anhydrite (CaO4S) / r²SCAN with spin–orbit coupling / valence-band spin splitting Δ_v 0.00 meV / VB spin-splitting coefficient α 0.00 eV Å / conduction-band spin splitting Δ_c 0.00 meV / linear spin-splitting coefficient of the conduction band 0.00 eV Å
F6Hg3Se2Zr [P-3m1, no. 164] / r²SCAN with spin–orbit coupling / valence-band spin splitting Δ_v 0.00 meV / VB spin-splitting coefficient α 0.00 eV Å / conduction-band spin splitting Δ_c 0.00 meV / linear spin-splitting coefficient of the conduction band 0.00 eV Å
As2Cl4F6 [P4/n, no. 85] / r²SCAN with spin–orbit coupling / valence-band spin splitting Δ_v 0.00 meV / VB spin-splitting coefficient α 0.00 eV Å / conduction-band spin splitting Δ_c 0.00 meV / linear spin-splitting coefficient of the conduction band 0.00 eV Å
Hf3Li4S8 [R-3m, no. 166] / r²SCAN with spin–orbit coupling / valence-band spin splitting Δ_v 0.00 meV / VB spin-splitting coefficient α 0.00 eV Å / conduction-band spin splitting Δ_c 0.00 meV / linear spin-splitting coefficient of the conduction band 0.00 eV Å
Cu6NbSe8V [P-42m, no. 111] / r²SCAN with spin–orbit coupling / valence-band spin splitting Δ_v 0.00 meV / conduction-band spin splitting Δ_c 0.00 meV
K3TaSe2S2 [Fmm2] / r²SCAN with spin–orbit coupling / valence-band spin splitting Δ_v 0.00 meV / conduction-band spin splitting Δ_c 3 meV / linear spin-splitting coefficient of the conduction band 0.16 eV Å
Br8MgRb6 [Fm-3m, no. 225] / r²SCAN with spin–orbit coupling / valence-band spin splitting Δ_v 0.00 meV / VB spin-splitting coefficient α 0.00 eV Å / conduction-band spin splitting Δ_c 0.00 meV / linear spin-splitting coefficient of the conduction band 0.00 eV Å
AgBiCaS3 [P2_1/m, no. 11] / r²SCAN with spin–orbit coupling / valence-band spin splitting Δ_v 0.00 meV / VB spin-splitting coefficient α 0.00 eV Å / conduction-band spin splitting Δ_c 0.00 meV / linear spin-splitting coefficient of the conduction band 0.00 eV Å
beta-BiKP2Se6 / r²SCAN with spin–orbit coupling / valence-band spin splitting Δ_v 36 meV / VB spin-splitting coefficient α 0.23 eV Å / conduction-band spin splitting Δ_c 150 meV
AlClI2 [Cm, no. 8] / r²SCAN with spin–orbit coupling / valence-band spin splitting Δ_v 5 meV / VB spin-splitting coefficient α 0.23 eV Å / conduction-band spin splitting Δ_c 10 meV / linear spin-splitting coefficient of the conduction band 0.47 eV Å
InMg2O6V [R3, no. 146] / r²SCAN with spin–orbit coupling / valence-band spin splitting Δ_v 18 meV / conduction-band spin splitting Δ_c 0.00 meV
AgH6K2Rh [P-3m1, no. 164] / r²SCAN with spin–orbit coupling / valence-band spin splitting Δ_v 0.00 meV / VB spin-splitting coefficient α 0.00 eV Å / conduction-band spin splitting Δ_c 0.00 meV / linear spin-splitting coefficient of the conduction band 0.00 eV Å